First-principles data

β-gallium oxide, C_O defect, threefold (two tetrahedral Ga neighbors) O site, charge +4, C relaxed off the site, like an interstitial beside a vacancy
functional: PBEsol
remark: rough, as an atom is too loosely held to be harmonic
k_stretch(C–O) for the O closest to C among those adjacent to it or to its initial site: 48.9 eV/Å²
spring constant for stretching between carbon and the 2nd closest oxygen atom adjacent to it or to its initial position: 21.6 eV/Å²
k_stretch(C–Ga) for the Ga closest to C among those adjacent to it or to its initial site: 8.3 eV/Å²
spring constant for stretching between carbon and the 2nd closest gallium atom adjacent to it or to its initial position: 3.7 eV/Å²
k_stretch(C–Ga) for the 3rd closest Ga to C among those adjacent to it or to its initial site: 0.3 eV/Å²

bixbyite indium oxide, C_In defect, C2-symmetric In site, charge +1, C relaxed off the site, like an interstitial beside a vacancy
functional: r²SCAN
remark: rough, as an atom is too loosely held to be harmonic
k_stretch(C–O) for the O closest to C among those adjacent to it or to its initial site: 38.1 eV/Å²
spring constant for stretching between carbon and the 2nd closest oxygen atom adjacent to it or to its initial position: 26.5 eV/Å²
k_stretch(C–O) for the 3rd closest O to C among those adjacent to it or to its initial site: 25.1 eV/Å²
C–O bond-stretching force constant (4th to 5th closest O atoms among the neighbours of C and of its original site): -0.7 eV/Å²
C–O stretching force constant for the 6th nearest O among the neighbors of C and of its initial site: -0.5 eV/Å²